DFT results

PET-OMat-S (machine-learned potential) gives tetragonal WMo6 [I4/mmm] an E_form of 0.0 eV per atom.
GGA-PBEsol gives tetragonal Ti5Ru3 [P4/mmm] (biaxial ε∥ = +1.6%, (100) plane) an atomic volume of 15 Å^3/atom.
HISS+SOC gives rhombohedral Cd3ZnS2Te2 [R3m] a computed min. direct gap of 0.967 eV.
PET-OMAD-S (machine-learned potential) predicts that hexagonal Hf6RhPb2 [P-62m] (uniaxial strain ε = -1% along [0001]) has an atomic volume of 21 Å^3/atom.
GGA-PBEsol predicts that tetragonal CaIr2In7 [I4/mmm] has a DOS near EF (about ±0.2 eV) of 0.542 states/eV per atom, an isotropic shear modulus μ (Hill approximation) of 30.61 GPa, a polycrystalline Young's modulus (Hill) of 81.13 GPa, a C11 of 129.0 GPa, a C12 of 48.09 GPa and a C13 of 60.95 GPa.
r²SCAN predicts that orthorhombic Ta6CrMo5 [Immm] has an atomic volume of 16 Å^3/atom.
GGA-PBEsol predicts that tetragonal Ba4Ti3O10 [I4/mmm] (keeping the Ba4Ge3O10 lattice) (remark: doubtful) has an orientationally averaged effective hole mass (harmonic average) of 1.613 m₀.
PET-OMat-S (machine-learned potential) predicts that orthorhombic Co3Cu3Sb2 [Amm2] has an isotropic shear modulus μ (Hill approximation) of 47.43 GPa, a polycrystalline Young's modulus (Hill) of 126.1 GPa, a Poisson's ratio from the Hill-averaged bulk and shear moduli of 0.330, a longitudinal acoustic velocity (polycrystalline average) of 4.467 km s⁻¹, a transverse wave speed cT in a polycrystalline solid of 2.253 km s⁻¹ and a Debye temperature derived from elastic moduli of 315.3 K.